Calculated properties

| Crystal | Symmetry | Theory | Result |
|---|---|---|---|
| La3Cu4In7 | C2/m | DFT-r2SCAN | La 5d contribution to N(EF) in states per eV per La atom 0.81; La 4f contribution to N(EF) in states per eV per La atom 0.077; Cu 3d contribution to N(EF) in states per eV per Cu atom 0.11; In 5s contribution to N(EF) in states per eV per In atom 0.045; In 5p contribution to N(EF) in states per eV per In atom 0.35 |
| Ni5Zn4 | I4/mmm | DFT-r2SCAN | per-atom electron population of the occupied Ni(3d) states 9.0; centre of gravity of the occupied Ni 3d states with respect to the Fermi energy -1.65 eV; per-atom electron population of the occupied Zn(3d) states 10; centre of gravity of the occupied Zn 3d states with respect to the Fermi energy -7.46 eV |
| YU3P4 | Cmmm | DFT-r2SCAN | volume per atom 23 Å3/atom |
| Ca2CrRuO6 | P21/c | r²SCAN+U | hull distance 0.0 meV per atom; crystal density 4.95 g/cm3 |